1. Ta₄GaGeC₂ in P6̄m2: r2SCAN meta-GGA a-axis length 3.180 Å, lattice parameter c 12.93 Å
2. Zn₂SiF₈ in C2/m, (100) slab, thickness t = 8.7 Å: HSE06 hybrid DFT mean nearest-neighbour (NN) spacing 1.795 Å, separation of the film's two opposite outermost atomic planes 6.948 Å, min. internuclear distance 1.599 Å
3. Al5PAsSb3 in Imm2, (010) surface, 6.3 Å film: PET-OMAD-S (machine-learned potential) E_surf 0.70 J m-2
4. YPd₂Ga in Pnma, (100) slab, thickness t = 3.6 Å: HSE06 hybrid DFT (remark: doubtful) density of states N(E) averaged over approximately E_F ± 0.2 eV 0.381 states/eV per atom
5. Nb₃VO₁₀ in Pm: rVV10 (remark: doubtful: the cell and its end members may not have kept one structure) ΔH_mix relative to V₂O₅ (Pmmn) and Nb₂O₅ (Pmmn) 13.23 meV/atom
6. MnCuGa in P6̄2m: mBEEF density of states N(E) averaged over approximately E_F ± 0.2 eV 0.474 states/eV per atom, spin polarization P close to the Fermi level -36.93 %, largest local magnetic moment (spin contribution) 3.769 Bohr magnetons
7. LaRhP in I4₁md, (110) slab, thickness t = 7.2 Å: r2SCAN+SOC E_surf 1.18 J m-2
8. Sc₉ZrAl₂ in P4/mmm, germanium atom occupying an aluminum lattice site, 1 in every 4 substituted: EV93 density of states N(E) averaged over approximately E_F ± 0.4 eV 1.349 states/eV per atom
9. BaSrVO₄ in Cmcm: vdW-DF (remark: doubtful: it includes the strain energy of another functional's geometry) formation energy per atom -3.02 eV atom⁻¹
10. BiAs₃S₆ in P2₁/m: HSE12 electron band mass 0.44 m_e
11. Mg₂CuAlSe₄ in I4̄2m, zinc atom occupying a magnesium lattice site, 1 in every 8 substituted: HSE06 hybrid DFT calculated widest gap in the density of states around E_F 2.670 eV, calculated energy gap between occupied and unoccupied states 2.670 eV
12. ZnInNO in Pca21, (100) surface, 5.9 Å film: DFT (PBEsol) ionisation energy 5.18 eV
13. K₃ScH₅F in P1: DFT (PBEsol) (remark: doubtful: the cell and its end members may not have kept one structure) ΔH_mix relative to K₃ScF₆ (C2/m) and K₃ScH₆ (C2/m) -6.525 meV/atom
14. Ti₃NbGe₈ in C222: HSE06 hybrid DFT density of states N(E) averaged over approximately E_F ± 0.4 eV 0.246 states/eV per atom
15. InGa2As3 in C2221, (110) surface, 11.0 Å film: HISS (remark: doubtful: it includes the strain energy of another functional's geometry) E_surf 1.03 J m-2
16. full-Heusler HfNi2Sn in Fm-3m, (110) surface, 4.4 Å film: DFT (PBEsol) WF 4.27 eV
17. Ba₂Pd₆GeAs in R3̄m, (112̄0) slab, thickness t = 10.0 Å: DFT (PBEsol) density of states N(E) averaged over approximately E_F ± 0.2 eV 0.337 states/eV per atom
18. Ti₂Mo₂CN in Imm2: r2SCAN meta-GGA formation energy per atom -0.70 eV atom⁻¹
19. ordered Ga₀.₇₅Al₀.₂₅As₀.₂₅Sb₀.₇₅ in P1, neutral gallium vacancy defect (site 1 of 3), cell size N_atoms = 32: HSE06 hybrid DFT calculated widest gap in the density of states around E_F 0.404 eV, calculated energy gap between occupied and unoccupied states 0.000 eV
20. BaSrPd2Te2 in Pc: r2SCAN meta-GGA mean atomic volume 28.5 Å^3/atom
21. Sb2SSeTe in P1, neutral Se vacancy (site 1 of 3), 30-atom cell: HSEsol calculated widest gap in the density of states around E_F 0.885 eV, calculated energy gap between occupied and unoccupied states 0.885 eV
22. Ti3Si in Cmcm, As substituting for Si, 1 in 8: r2SCAN meta-GGA (remark: doubtful: the cells may differ in a second way, such as a distortion that only some of them made, so their differences needn't come from the stated change) density of states N(E) averaged over approximately E_F ± 0.4 eV 0.924 states/eV per atom
23. Na2MgZrSe4 in P2/m: TM reciprocal of the direction-averaged inverse hole effective mass 0.443 m_e
24. CuMnFe₄O₈ in F4̄3m, neutral lithium interstitial, cell size N_atoms = 28: N12 (remark: doubtful: the cells may be in different spin or electronic states, so their differences needn't come from the stated change) density of states N(E) averaged over approximately E_F ± 0.4 eV 0.840 states/eV per atom, spin polarization P close to the Fermi level -57.41 %, total magnetic moment per cell 21.99 Bohr magnetons
25. Sb₆S₃Se₂Te₄ in Cm, sheet, 1L: rVV10 energy of cleavage 0.39 J m-2
26. Zn₆STe₅ in Pm: r2SCAN meta-GGA a-axis length 7.339 Å, b-axis lattice constant 4.247 Å, lattice parameter c 10.37 Å
27. NiCu2Zn3 in P4/mmm, (110) surface, 7.6 Å film: vdW-DF3-opt1 density of states N(E) averaged over approximately E_F ± 0.2 eV 0.432 states/eV per atom
28. Ti6N2O in P-31m, (10-10) surface, 4.5 Å film: HSE06 hybrid DFT WF 3.27 eV
29. WAu₉Sn₂ in P1, pair in the middle configuration: HSE06 hybrid DFT (remark: doubtful: it includes the strain energy of another functional's geometry) pair interaction energy (negative = attractive) -0.237 eV
30. CaBiO₂I in I4mm, yttrium atom occupying a calcium lattice site, 1 in every 5 substituted: r2SCAN meta-GGA energy of substitution -0.28 eV
31. In₃SbS₆ in P2₁/m: rMS-RPBEl electron band mass 0.46 m_e
32. SbSeS in Cm: HSE06+D3 average Se nearest-neighbor distance 2.390 Å, average S nearest-neighbor distance 2.329 Å